First-principles data

We ran DFT (PBEsol) on Ag_Ni in Ni2As (Fm-3m) (on 1 of 16 sublattice sites) and found that its density of states within about 0.4 eV of the Fermi level is 0.793 states/eV per atom.

When a (100) film of K2NaNbSe4 (about 12 Å thick (on the ordered crystal's own axes), with Te for the outermost Se) is calculated with HISS+SOC, the electron affinity is 4.0 eV.

When η-Ti3Cu3O is calculated with DFT (PBEsol), the density of states within about 0.4 eV of the Fermi level is 0.887 states/eV per atom.

We ran hybrid DFT (HSE06) on a (10-10)-oriented surface of MgCd2Se3 (P-3m1) (10.3 Å thick film) and found that its ionization energy is 5.4 eV.

We ran DFT (r2SCAN) on the (11-20) surface of HfZrN2 (P-6m2) (9.4 Å film) and found that its density of states within about 0.2 eV of the Fermi level is 0.413 states/eV per atom.

When a (11-20)-oriented surface of SrMgAg2Zn2 (P-3m1) (4.5 Å thick film) is calculated with DFT (r2SCAN), the work function is 3.6 eV.

We ran DFT-LDA on a (1 0 0)-oriented surface of AuAsO4 (I-4) (6.0 Å thick film) and found that its electron affinity is 6.3 eV.

We ran PBEsol+D3(BJ) on Sn_Sb in In4P2AsSb (P-4m2) (on 1 of 4 sublattice sites) (remark: doubtful) and found that its net spin moment of the cell is 0.241 μB and its largest spin moment on one atom is 0.074 μB.

When MnWB4 (P2_1/m) is calculated with DFT (PBEsol), the formation energy is -0.3 eV per atom.

We ran hybrid DFT (HSE06) on a (1 1 0)-oriented surface of AuCu (I4_1/amd) (12.0 Å thick film) and found that its calculated band gap is 0.0 eV.

When Mg_Mn in MnFe2Cd (P4/mmm) (on 1 of 8 sublattice sites) is calculated with DFT (r2SCAN), the lattice constant a is 3.824 Å, the lattice constant c is 4.054 Å, the mean distance from the doped site to its 12 nearest neighbours is 2.800 Å and the change in volume per atom is 0.877 %.

When a film, in (001) orientation, of Ta4Au (thickness ≈ 11 Å, indexed as {110} in the underlying cubic cell, Mo substituted for the outermost Ta) is calculated with DFT (PBEsol), the mean distance to the nearest neighbour is 2.685 Å, the height between the outermost atoms is 8.565 Å and the distance from a replaced site to the nearest atom of the rest of the film is 2.649 Å.

When Ag2Zn8Ga (C2/m) is calculated with r2SCAN+rVV10, the volume is 15 Å³ per atom.

We ran DFT (PBEsol) on Cl_O (next to 1 Be) in K2BeO2 (P2_1/c) (on 1 of 16 sublattice sites) and found that its calculated widest gap near the Fermi level is 2.454 eV and its calculated gap between filled and empty levels is 0.000 eV.

When B20 PtAl (P213) is calculated with DFT (r2SCAN), the density of states within about 0.4 eV of the Fermi level is 0.221 states/eV per atom.

We ran DFT (r2SCAN) on a neutral Zn interstitial in CdZn7S6Te2 (P3m1) (48-atom cell, from the pure elements) and found that its formation energy is 2.5 eV.

We ran DFT (PBEsol) on the (110) surface of MnRhCoSi (F-43m) (6.1 Å film) and found that its magnetic moment is 1.1 μB per atom.

When Ta2Mo2S3Se5 (P3m1) is calculated with HISS, the density of states within about 0.4 eV of the Fermi level is 0.303 states/eV per atom.

When a (0 1 0)-oriented surface of Rb3LaCl6 (C2/m) (16.0 Å thick film) is calculated with hybrid DFT (HSE06), the ionization energy is 7.8 eV.

When Ca3PbGe2O8 (C2) is calculated with DFT (r2SCAN), the static dielectric constant is 15.

We ran rSCAN on BaSrIr2O6 (P3m1) and found that its calculated band gap is 0.0 eV.

We ran hybrid DFT (HSE06) on the (100) surface of Ba2MgS2I2 (I4/mmm) (7.4 Å film) and found that its surface energy is 0.4 J/m².

We ran PET-MAD-S 1.6 (machine-learned potential) on In_Hg in Cd3HgS2Se2 (R3m) (on 1 of 4 sublattice sites) and found that its substitution energy is -1.0 eV.

We ran mTASK on N_S (site 5 of 5) in Cd8S5Te3 (Cm) (on 1 of 10 sublattice sites) and found that its calculated widest gap near the Fermi level is 1.369 eV and its calculated gap between filled and empty levels is 0.000 eV.